DFT results

Within PBE, Nb2V2AlB3 [P63/mmc] is found to have a maximum site-projected spin moment of 0.000 μB.

Within HSE06, orthorhombic Ru<sub>2</sub>SrBaO<sub>6</sub> [Imm2] (+2% biaxial strain in (001), no Poisson relaxation) is found to have a maximum site-projected spin moment of 1.138 μB.

Within PBEsol, tetragonal SnCoLa<sub>2</sub>O<sub>6</sub> [P4/mmm] (under 9 GPa) (remark: doubtful) is found to have a maximum site-projected spin moment of 0.504 μB.

rhombohedral CeO [R3m] (under 6 GPa) was studied in PBEsol (remark: not the ground state), where its maximum site-projected spin moment equals 0.739 μB.